First-principles data

Crystal & Symmetry & Functional & Wire-grid polarizer extinction ratio at 365 nm [dB] & Wire-grid transmittance T at λ = 365 nm [%] \\
\hline
Er2FeGe4 & No. 38 & Meep, on r2SCAN & 33.5 & 65 \\
Ruddlesden–Popper Sr3V2O7 & No. 139 & Meep, on r2SCAN+U with the gap of HSE06 & 0.2 & 96 \\
Cu3Ir4O12 & No. 204 & Meep, on r2SCAN & 14.3 & 70 \\
Mg2Ni4C & No. 141 & Meep, on r2SCAN & 22.7 & 65 \\
Sr3Fe2O5 & No. 71 & Meep, on r2SCAN+U with the gap of HSE06 & 2.3 & 90 \\
Ag2ZrAl & No. 225 & Meep, on r2SCAN & 34.7 & 64 \\
La2BiTe5 & No. 38 & Meep, on r2SCAN+rVV10 & 24.3 & 66 \\
Pr2HgO2 & I4/mmm & Meep, on r2SCAN & 3.0 & 84 \\